C26H10F4S4 in P21/c, No. 14, at 1.5 gigapascals by GAM (remark: doubtful: the k-points may have missed a band edge, or a crossing of bands) -> reciprocal of the direction-averaged inverse hole effective mass 4.581 m0
KAlSe2 in I4/mcm, No. 140, (001) plane strained biaxially by -1.2% by revTPSS (remark: doubtful) -> reciprocal of the direction-averaged inverse hole effective mass 0.788 m0
Ge4Sb2S7 in R-3m, No. 166 by rev-vdW-DF2 (remark: doubtful) -> reciprocal of the direction-averaged inverse hole effective mass 0.210 m0
Pb2Cd2SSe3 in R3m, No. 160 by r²SCAN -> reciprocal of the direction-averaged inverse hole effective mass 0.701 m0
Cu2Al2GeO6 in C2/m, No. 12 by PBEsol (remark: doubtful) -> reciprocal of the direction-averaged inverse hole effective mass 2.450 m0
Fr3Na2AgSbP in R3m, No. 160 by PBEsol -> reciprocal of the direction-averaged inverse hole effective mass 0.960 m0
BaSrCu2O8 in P1, No. 1 by PBEsol -> reciprocal of the direction-averaged inverse hole effective mass 2.611 m0
RbY2TlSe4 in P-6m2, No. 187, (11-20) plane strained biaxially by +1% by r²SCAN -> reciprocal of the direction-averaged inverse hole effective mass 0.710 m0, elastic strain energy 1.438 meV/atom, mean in-plane normal stress in the tension-positive convention 0.794 GPa
Ca3GeO5 in P-43m, No. 215, -1.5% (001) biaxial strain, out-of-plane dimension fixed by HSE06 (remark: doubtful) -> reciprocal of the direction-averaged inverse hole effective mass 1.954 m0
LiSc2BiO6 in R3, No. 146, (0001) plane strained biaxially by -1.5% by HSE06 (remark: doubtful) -> reciprocal of the direction-averaged inverse hole effective mass 1.810 m0
CsCdCoH6 in P312, No. 149, at 12 gigapascals by PBEsol (remark: doubtful) -> reciprocal of the direction-averaged inverse hole effective mass 7.641 m0
C3H3IO2 in Cmce by r2SCAN+rVV10 (remark: doubtful) -> reciprocal of the direction-averaged inverse hole effective mass 3.098 m0
TlVF8 in Amm2, +1% uniaxial strain along [001] by WC -> reciprocal of the direction-averaged inverse hole effective mass 0.963 m0
Sb4TeSe3Br4 in P3m1 by rVV10 -> reciprocal of the direction-averaged inverse hole effective mass 0.577 m0
C4H4GaI3N2 in P-1, -2.4% biaxial strain in the (010) plane by r2SCAN+D4 (remark: doubtful) -> reciprocal of the direction-averaged inverse hole effective mass 1.889 m0
C10H10F6ClN2P in C2/m, No. 12, +4.5% [100]/[010] shear strain by rVV10 (remark: doubtful) -> reciprocal of the direction-averaged inverse hole effective mass 7.137 m0